compound, space group, system, functional, remark, result
rhombohedral Li₄C₄Bi, "R3̄m, no. 166", -, r2SCAN, -, magnetic moment 0.0 Bohr magnetons per atom
kesterite Cu₂ZnSiTe₄, -, "temperature: 900, bands: hse06, carriers: holes, doping: 19", perturbation theory (r2SCAN), -, high-frequency dielectric constant used as input to AMSET 11.0
trigonal In₄C₆Te₅, "P3̄m1, no. 164", -, r2SCAN+rVV10, -, formation energy per atom -0.2 eV/atom
monoclinic SbTe₄, "P2₁/m, no. 11", -, rev-vdW-DF2, -, formation energy per atom 0.0 eV/atom
monoclinic Mo₂O₃N, "P2₁, no. 4", -, "r2SCAN, for the best-conducting or the mean polarisation", above a zero of ε1 at 0.85 eV that is too damped to count, lowest plasmon energy for the electric field along the most conductive direction or averaged over directions 11.48 eV
trigonal caesium selenite, "P3̄m1, no. 164", -, r2SCAN, -, electronic dielectric permittivity ε_el (r2SCAN meta-GGA) 2.68
(1 0 0)-oriented cubic Zr₂Co₆B surface, "Fm3̄m, no. 225", -, r2SCAN, -, surface energy σ 2.5 J m⁻²
CaTi2O4, Cmcm, -, r2SCAN+U, -, compression modulus 176 GPa
Li5In10As, P4/mmm, -, "r2SCAN+rVV10, from the optical spectrum", -, intraband plasma frequency 6.10 eV
trigonal indium sulphide, "P3₁12, no. 151", "temperature: 300, bands: hse06, carriers: electrons, doping: 19", phonons at Γ and the response to a field (r2SCAN), -, DC dielectric constant specified in the AMSET settings 24.5; effective polar optical phonon energy 28 meV
monoclinic Bi₃S₄Cl, "C2/m, no. 12", -, r2SCAN, -, magnetic moment 0.0 Bohr magnetons per atom
hexagonal LaRh₃B₂, "P6/mmm, no. 191", spin-orbit: if heavy, anisotropic Eliashberg theory in r2SCAN, -, "anisotropic Migdal–Eliashberg critical temperature T_c (r²SCAN, SOC-corrected where applicable) 7.4 K"